Simulation summary

* CNTi$_{2}$ (I4$_{1}$/amd), Be$_\text{Ti}$ center, alloy with an ordered atomic arrangement: r2SCAN net Bader charge of beryllium 1.72 e, μ(Be) 0 Bohr magnetons, trace of the relaxation volume tensor -2.3 Å³, shortest Be-N interatomic distance 1.76 Å, shortest Be-C interatomic distance 1.86 Å
* Ru(MeCp)2 adsorbed on Ru(0001) precovered with 7.5 NH per nm², 1.59 nm² of surface per periodic cell: rev-vdW-DF2 (remark: the layer has a lower arrangement that the search missed) Bader net charge Q$_{ads}$ -0.06 e, ΔWF on adsorption 0.07 eV, harmonic ν$_{max}$ of the adsorbate 3138 cm-1
* Nb in place of one Si atom 3.8 Å below the Co/Si-terminated CoSi2(110) surface: RPBE on rescaled rev-vdW-DF2 geometries (remark: the same calculation in rev-vdW-DF2 missed its lab check on pure metals) substitutional formation energy E$_{form}$ (Nb supplied by solid niobium, Si removed to solid silicon) 0.41 eV
* monoclinic Ga$_{2}$O$_{3}$, Si$_\text{Ga}$–Be$_\text{Ga}$, charge +1, spin 1/2, on the Ga site with 4 O at a mean 1.84 Å and the Ga site with 4 O at a mean 1.84 Å, about Cs symmetry, nucleus: O with 1 Be at 2.04 Å and 2 Ga at 2.06 Å, with the most spin: DD-PBE0 on HSE06 geometries ¹⁷O isotropic hyperfine coupling constant -52.6 MHz, anisotropic part b of the ¹⁷O hyperfine interaction (A∥ = a$_{iso}$ + 2b) -135 MHz, ¹⁷O C$_{Q}$ -14.3 MHz, atomic spin population (Voronoi partitioning) 0.925 electrons
* zinc-blende CdTe (F$\bar{4}$3m), Te$_\text{Cd}$ center, charge 0, atom: Cd with 4 Te at 2.76 to 2.88 Å, 4.6 Å from the defect: r2SCAN ΔSCF (remark: such values missed their lab check, which had only other elements) ΔBE(Cd 3d) vs. defect-free bulk -0.20 eV, initial-state term of ΔE$_{B}$(Cd 3d) (defective minus perfect crystal) -0.19 eV, final-state term of the Cd 3d CLS (referenced to the defect-free bulk) -0.01 eV
* a-Ga-Zn-O (cation ratio Ga:Zn = 1:2), O atom (of a hydroxyl; neighbours Zn at 2.01 Å (which has 4 O), Zn at 2.04 Å (4 O), Zn at 2.05 Å (4 O); H at 0.969 Å; 0.97 Å from the defect) at interstitial H (charge +1; as a hydroxyl; nearest metals Zn at 2.4 Å, Zn at 2.5 Å, Zn at 2.6 Å, Zn at 3.2 Å and Zn at 3.2 Å), 1 eV smearing, energy calibration from the experimental ZnO peak position: r2SCAN with a full core hole (remark: such values missed their lab check; a learned potential made the glass) rising-edge energy at 0.25 Mb in the O K-edge absorption spectrum 533.61 eV, O K-edge absorption centroid position in the 528–548 eV window 539.52 eV, photon energy of the 1st of 3 absorption maxima at the oxygen K edge 536.0 eV, O K-edge absorption peak energy (2nd of 3 peaks) 540.6 eV, position of the 3rd of 3 oxygen K-edge X-ray absorption peaks 547.0 eV
* gaseous SnCp, name: (cyclopentadienyl)tin: binary-encounter-Bethe (BEB) theory on G0W0 levels//ωB97X-D3(BJ) (remark: not checked against measurements) total electron ionization cross section at 8 eV 0.808 Å², total electron ionization cross section at 10 eV 1.95 Å², total electron ionization cross section at 12 eV 3.37 Å², total electron ionization cross section at 15 eV 5.69 Å², total electron ionization cross section at 20 eV 9.46 Å², total electron ionization cross section at 30 eV 14.3 Å²
* Mn on W's site beside O on Se's site in free-standing monolayer 2H-WSe$_{2}$: HSE06 (remark: such values missed their lab check) ε(0/+1) − E$_{v}$ 0.00 eV, E$_{c}$ − ε(0/+1) 2.08 eV, ε(+1/0) vs. vacuum -5.47 eV, ε(-1/0) − E$_{v}$ 1.23 eV, E$_{c}$ − ε(-1/0) 0.85 eV, ε(0/-1) vs. vacuum -4.24 eV
* interfacial Ti in the Mo(110)/two-layer graphene coincidence supercell, 1 solute per 1.12 nm², 16:22 surface-cell coincidence, twist 6.2°, graphene strain -0.1% and -2.6%: rev-vdW-DF2 (remark: the same calculation in r2SCAN missed its lab check; an idealized interface, with no sites tried inside the graphene) per-solute change in Griffith work of fracture with the solute retained on the graphene surface (Rice-Wang theory, negative if embrittling) 5.07 eV
* zinc-blende SiGe (F-43m), Co on Si's site, an ordered alloy, charge -1, spin 1, about Cs symmetry, nucleus: Si with 4 Ge at 2.39 to 2.41 Å, 3.92 Å from the atom with the most spin, mean of 2 alike: PBEsol on HSE06 geometries atomic spin population (Voronoi partitioning) 0.025 electrons
* Al$_{3}$Ni$_{2}$ (P$\bar{3}$m1), Zn$_\text{Al}$ center, most favorable crystallographically distinct site, rich conditions limited only by the pure elements or spontaneous vacancies, no other intermetallics or compounds included: PBEsol on r2SCAN geometries (remark: not checked against measurements) heat of solution of bulk zinc at the Ni-rich limit -0.26 eV, heat of solution of bulk zinc at the Al-rich limit 0.78 eV
* near-interfacial V_O defect with one S atom added, a-HfO$_{2}$ on a-In$_{2}$O$_{3}$, 0.0 Å deep in a-HfO$_{2}$, measured from interface 1: HISS (remark: one site in one model; a metastable level in HSE06; the glass itself may hold the carrier; the same calculation in HSE06 missed its lab check) Fermi level above the amorphous In$_{2}$O$_{3}$ VBM at which charge states +2 and +1 have equal formation energy 2.76 eV
* the transition state of the gas-phase protolysis Ta(CH3)3Cl2 + N2H4 → Ta(NH2NH)(CH3)3Cl + HCl, singlet path, step 2 of 2: ωB97X-D3(BJ) imaginary frequency ν‡ (absolute value) 422 cm-1, Hirshfeld group charge Q of the atoms originating from the first reactant -0.27 e
* amorphous form of InGaZnO$_{4}$, Ga atom (bonded to 4 O; 3.96 Å from the defect) at an O vacancy holding one H (charge -1; as H on metal; the missing O was bonded to 2 In, 1 Ga and 1 Zn; nearest metals In at 1.8 Å, Zn at 1.9 Å, Ga at 2.3 Å, In at 2.6 Å and Zn at 3.0 Å): r2SCAN (remark: not checked against measurements; a learned potential made the glass; it may ionize in a larger cell; metals trap two of the electrons, and in HSE06 such forms are almost never as stable as charge +1; without the cell's charged background, about 0.2 eV higher per unit of positive charge; with the core hole its sign may differ) Ga 1s binding energy shift in the initial-state approximation, relative to the Ga mean in the pristine film -0.16 eV, initial-state Ga 1s core-level shift (CLS) from the same atom's binding energy in the pristine structure -0.07 eV
* a-In-Zn-O (cation ratio In:Zn = 1:2), In atom (bonded to 5 O; 3.19 Å from the defect) at interstitial H (charge -1; as H on metal; nearest metals In at 1.9 Å, Zn at 2.0 Å, In at 2.2 Å, In at 3.2 Å and In at 3.2 Å): HSE06 on r2SCAN geometries (remark: such values missed their lab check, which had only other elements; a learned potential made the glass; usually not the lowest form at this charge) ¹¹⁵In NMR quadrupolar coupling parameter C_Q -293 MHz
* Hf (P6$_{3}$/mmc), Re$_\text{Hf}$ center: RPBE on r2SCAN geometries (remark: not checked against measurements) E$_{sol}$(Re) vs. bulk Re 0.85 eV
* periclase (MgO), Hg$_\text{Mg}$ center, charge +2, spin 1, about Oh symmetry, nucleus: Mg with 6 O at 2.05 to 2.16 Å, 3.05 Å from the atom with the most spin, mean of 12 alike: PBEsol on HSE06 geometries (remark: the isotropic part lacks core polarization) ²⁵Mg Fermi contact term a$_{iso}$ 0.54 MHz, anisotropic ²⁵Mg hyperfine coupling constant b (A∥ = a + 2b) -0.06 MHz
* isolated P adatom on the clean, W-terminated WC(0001) surface: transition-state theory on RPBE with r2SCAN+rVV10's prefactor (remark: the same calculation in r2SCAN+rVV10 missed its lab check on barriers) per-path rate constant for hopping in the lowest-barrier direction at 25 °C 110 s⁻¹, per-path rate constant for hopping in the lowest-barrier direction at 100 °C 14000 s⁻¹, per-path rate constant for hopping in the lowest-barrier direction at 250 °C 3.5e+06 s⁻¹, per-path rate constant for hopping in the lowest-barrier direction at 400 °C 7.6e+07 s⁻¹
* 2-QL In$_{2}$Te$_{3}$ film (α-In$_{2}$Se$_{3}$ prototype) with AcBbA–BcCaB stacking and a tetrahedral–tetrahedral interface, stacking written from the bottom layer up, anion sites capitalized: rev-vdW-DF2 (remark: not checked against measurements; a layer's own planes slip at some shifts, so it may keep its form only by symmetry; sensitive to the choice of valence shells) distance from the top atomic plane of the lower layer to the bottom atomic plane of the upper layer 3.225 Å
* N$_{5}$Ta$_{3}$ (Cmcm), Gd$_\text{Ta}$ center, 4c Wyckoff site, 6 N neighbors, mean distance 2.08 Å: r2SCAN (remark: this charge state isn't settled) Q$_{Bader}$(Gd), q = +2 2.06 e, Q$_{Bader}$(Gd), q = +1 2.05 e, Q$_{Bader}$(Gd), q = -2 1.99 e
* single Fe atom adsorbed at a close-packed step of Mo(110): PBEsol adsorption energy difference between the foot of the step and the terrace (step minus terrace, negative if the step is favored) -0.542 eV
* interstitial H in amorphous In-Ga-Zn oxide (In:Ga:Zn = 4:1:1), 174-atom sample no. 1, Fermi level at the conduction band minimum, against ½H2: HSE06 (relaxed in HSE06) (remark: a learned potential made the glass; not checked against measurements) minimum formation energy across sites in the -1 charge state, excluding non-hydride configurations at -1 0.93 eV
* gaseous CuF, name: copper monofluoride: binary-encounter-Bethe (BEB) theory on G0W0 levels//ωB97X-D3(BJ) (remark: not checked against measurements) total electron ionization cross section at 100 eV 5.41 Å², total electron ionization cross section at 200 eV 5.26 Å², total electron ionization cross section at 500 eV 3.83 Å², total electron ionization cross section at 1000 eV 2.57 Å²
* IrSi (Pnma), Re$_\text{Ir}$ center, chemical-potential range limited by precipitation of the pure elements or by vacancies forming spontaneously, without other compounds as competing phases: optB86b-vdW on r2SCAN geometries (remark: not checked against measurements) heat of solution of bulk rhenium at the Ir-rich limit 1.40 eV, heat of solution of bulk rhenium at the Si-rich limit 0.10 eV
* α-As$_{2}$Te$_{3}$ (C2/m), Ni$_\text{As}$ center, 4i Wyckoff site, 6 Te neighbours, mean distance 2.88 Å: r2SCAN+rVV10 (remark: this charge state isn't settled) nearest-neighbour Ni–Te distance, charge state -1 2.63 Å, displacement of Ni from the lattice site in charge state -1 0.12 Å
* GaEt3 adsorbed on Si(111), with one Cl on each top Si atom, undissociated, 0.87 molecules/nm²: r2SCAN+rVV10 (remark: not checked against measurements) E$_{ads}$ (negative for stable adsorption) -0.53 eV
* hydroxylated monoclinic HfO$_{2}$($\bar{1}$11) slab carrying 2.3 bridging and 2.3 terminal OH groups per square nanometer, loss peak (mostly the O-H stretch of hydrogen-bonded OH bonded to two Hf) in the infrared difference spectrum (after less before, reacting groups only, field normal to the surface, 20 cm-1 line width) of the step O-H* + O-Hf(OH)3* → (O)2Hf(OH)2* + H2O (earlier: HfCl4 binds at O-H and loses Cl as HCl, then H2O replaces the grafted group's Cl with OH, releasing HCl (three times)), cell covering 1.3 square nanometres: r2SCAN+rVV10 (remark: such values missed their lab check in r2SCAN+rVV10; the product may have lower forms) harmonic wavenumber 3051 cm-1
* α-quartz GeO$_{2}$, F$_\text{O}$–F$_\text{O}$, charge -1, spin 1/2, about C1 symmetry, nucleus: F with 1 Ge at 1.83 Å, part of the defect, 1.83 Å from the atom with the most spin: DD-PBE0 on HSE06 geometries (remark: this charge is never the stable one) isotropic ¹⁹F hyperfine coupling constant -54.7 MHz, ¹⁹F axial hyperfine parameter (A∥ − a$_{iso}$)/2 24.2 MHz, atomic spin population (Voronoi partitioning) 0.011 electrons
* gas-phase protolytic release of EtCpH from (EtCp)Rh(CO)2 by HCl, leaving RhCl(CO)$_{2}$, EtCpH: 1-ethylcyclopentadiene: ωB97M-V//ωB97X-D3(BJ) (remark: this method missed its lab check on transition metals' reaction enthalpies) enthalpy of reaction at 298 K 99.9 kJ mol⁻¹, ΔG$_{r}$ at 1 bar and 100 °C 82.1 kJ mol⁻¹, ΔG$_{r}$ at 1 bar and 200 °C 77.1 kJ mol⁻¹, ΔG$_{r}$ at 1 bar and 300 °C 72.3 kJ mol⁻¹, ΔG$_{r}$ at 1 bar and 400 °C 67.6 kJ mol⁻¹
* α-cristobalite SiO2(101) with 4.9 single silanols per nm², band of the Si-O stretch of OH bonded to Si (mixed with the motion of the slab's own bonds; the higher in wavenumber of 2 such; one mode per cell) at the reacting site after the step O-H* + SiH3(NiPr2) → O-SiH3* + HNiPr2, 1.6 nm² cell: PBEsol (remark: such values missed their lab check in r2SCAN+rVV10; another conformer than in r2SCAN+rVV10; the product may have lower forms) harmonic wavenumber 962 cm-1
* an O vacancy near the interface of amorphous ZrO2 on amorphous Al2O3, 1.9 Å into the amorphous Al2O3 from interface 1, at a site bonded to 3 Al, Fermi level at the VBM of amorphous ZrO2, against O2 molecules: HSE06 (remark: one site in one model; includes a wider rearrangement of the stack; not checked against measurements) defect formation energy in charge state +1 3.23 eV
* [Ta(C$_{6}$H$_{6}$NO$_{6}$)(OH)$_{2}$(H$_{2}$O)] in aqueous solution, pentagonal bipyramidal, singlet, ligand bound by 1 amine N and 3 carboxyl O; ligand, in any protonation state: nitrilotriacetate: B3LYP-D4/C-PCM with no outer waters length of the shortest bond between Ta and a carboxyl O of the ligand 2.031 Å, longest Ta–O(carboxyl) bond length 2.117 Å, bond distance between the tantalum centre and the ligand's amine N atom 2.404 Å, length of the shortest Ta–OH bond 1.890 Å, longest Ta–O(hydroxo) distance 1.954 Å, Ta–O distance to the aqua ligand 2.199 Å